First-principles data

[HSE06@PBE] W3MoS3Se5 (P3m1), neutral S-on-Se antisite (site 2 of 5), 36-atom cell: theoretical largest eigenvalue gap in the neighborhood of the Fermi level = 1.022 eV, theoretical energy separation between the highest filled and lowest empty states = 1.022 eV
[DFT-PBEsol] ZnTa₂O₆ (zinc tantalate) (C2, no. 5): shortest interatomic contact = 1.807 angstrom
[MACE-MPA-0 (machine-learned potential)] TiNbN₂ (P6̄m2, no. 187) (remark: without LO-TO splitting): highest optical phonon frequency at Γ = 559 1/cm
[DFT-PBEsol] Hf₃TiN₄ (Pm3̄m, no. 221), neutral hafnium-on-titanium antisite defect (Hf_{Ti}), 32-atom cell: average outward breathing displacement of the defect's nearest neighbours = 0.011 angstrom, maximum host-atom displacement = 0.024 angstrom
[DFT-PBEsol] Zn₆S₅Se (P3m1, no. 156), neutral selenium self-interstitial (Seᵢ), 36-atom cell, from the pure elements (remark: doubtful: it includes the strain energy of another functional's geometry): formation energy E_f = 2.1 eV
[rVV10] Al₅BN₆ (P6̄2m, no. 189): mean atomic volume = 12 A^3/atom
[PW91] PdNiGeSi (Pmn2₁, no. 31), (1 0 0) surface, 3.5 Å film: work function = 4.7 eV
[TPSS] ScVSi₂ (Pmn2₁, no. 31), (1 0 0) surface, 5.4 Å film (remark: doubtful: it includes the strain energy of another functional's geometry): specific surface energy = 1.7 J/m^2
[DFT-PBE] cubic sodium thiophosphate, (0 0 1) surface, 17.3 Å film (remark: doubtful: it includes the strain energy of another functional's geometry): specific surface energy = 0.2 J/m^2
[DFT-PBEsol] Sc₃BiO₆ (R3, no. 146): average electronic part of the relative permittivity = 5.618, directionally averaged long-wavelength refractive index = 2.370, birefringence n_∥ − n_⊥ relative to the optic axis = -0.066
[DFT-HSE06] Al₂PAs (R3m, no. 160), (112̄0) surface, 7.9 Å film: theoretical minimum direct band gap = 2.253 eV
[DFT (LDA)] NbSi2 (P3112), Zr substituting for Nb, 1 in 9 (remark: doubtful: it includes the strain energy of another functional's geometry): energy of substitution = 0.0 eV
[rev-vdW-DF2] GeSb2Te4 (R3m), sheet, 1 layer (remark: doubtful): EA = 4.4 eV
[PET-OMat-S (machine-learned potential)] HfZrCN (P4/mmm, no. 123): c44 = 148.5 GPa
[PBE+D3(BJ)] Sb₂Se₂Te (R3̄m, no. 166), neutral antimony self-interstitial (Sbᵢ), 35-atom cell, from the pure elements: formation energy E_f = 2.4 eV
[DFT-PBEsol] MnSb (manganese antimonide), (112̄0)-oriented film, about 8 Å thick, with Pt for the outermost Mn: net magnetic moment μ = 0.6 Bohr magnetons per atom
[DFT-PBEsol] Si₄CGe₃ (Cm, no. 8), (0 1 0) surface, 9.2 Å film: average DOS within approximately ±0.2 eV of the Fermi level = 0.269 states/eV per atom
[DFT-PBE] FeCo₃ (P2/m, no. 10), (0 0 1) surface, 8.1 Å film: theoretical electronic band gap = 0.0 eV
[DFT-PBE] In (Im-3m), (110) surface, 10.7 Å film: average nearest-neighbour interatomic distance = 3.231 angstrom, distance between the top and bottom atomic planes of the slab = 7.885 angstrom, shortest interatomic contact = 3.197 angstrom
[DFT-PBE] PdNi (P6̄m2, no. 187), (112̄0) surface, 4.1 Å film: work function = 4.7 eV
[LAK] Mg3ZnO4 (P2/m), Ga substituting for Zn, 1 in 4 (remark: doubtful: it includes the strain energy of another functional's geometry): energy of substitution = 2.1 eV
[DFT-PBE] FeB-type zirconium monosilicide, neutral silicon self-interstitial (Siᵢ), 32-atom cell: average DOS within approximately ±0.4 eV of the Fermi level = 0.364 states/eV per atom
[DFT-PBEsol] VPdNi (Imm2, no. 44), (1 1 0) surface, 4.3 Å film: average DOS within approximately ±0.2 eV of the Fermi level = 0.981 states/eV per atom
[HSE06@PBE] RbLiF2 (C2/c): theoretical minimum direct band gap = 8.659 eV
[DFT-PBE] CuTlSe2 (I-42d), (110) surface, 8.3 Å film (remark: doubtful: it includes the strain energy of another functional's geometry): specific surface energy = 0.4 J/m^2
[DFT-PBEsol] K₆CTe (C2/m, no. 12): average DOS within approximately ±0.4 eV of the Fermi level = 0.608 states/eV per atom
[DFT-PBE] quartz (silica) (P3₂21, no. 154), (0001) surface, 7.3 Å film: average nearest-neighbour interatomic distance = 1.601 angstrom, distance between the top and bottom atomic planes of the slab = 6.688 angstrom, shortest interatomic contact = 1.532 angstrom
[DFT-r2SCAN] CaScPt₄ (F4̄3m, no. 216), neutral scandium-on-calcium antisite defect (Sc_{Ca}), 24-atom cell, from the pure elements: formation energy E_f = -0.4 eV
[PET-MAD-S 1.6+D3(BJ) (machine-learned potential)] Ag₂MgGeTeS₃ (Cc, no. 9): bulk modulus B = 48 GPa
[DFT-PBEsol] La₂PtZnGe₂ (P6̄m2, no. 187), neutral lanthanum vacancy (V_{La}), 24-atom cell: average outward breathing displacement of the defect's nearest neighbours = -0.003 angstrom, maximum host-atom displacement = 0.123 angstrom
[PW91] zinc-blende boron antimonide, silicon incorporated on the boron sublattice (Si_{B}), 1 in 16 (remark: doubtful): total magnetization of the cell = 0.332 Bohr magnetons, highest spin moment of any atom = 0.031 Bohr magnetons
[DFT-PBE] beta-AgMgSb, (1 0 0) surface, 8.9 Å film: average DOS within approximately ±0.2 eV of the Fermi level = 0.184 states/eV per atom